First-principles data

MgSn3O4 (space group P4mm) by rev-vdW-DF2 => V/N 17.9 Å^3/atom